We ran HSE06+D3 on a nanosheet of Br$_{6}$NaTa (#12) (2-layer stack) and found that its ionization potential (IP) is 7.74 eV.
We ran HISS on the (001) GdLuO$_{3}$ surface (#62) (5.6 Å thin film) and found that its ionization potential (IP) is 6.89 eV.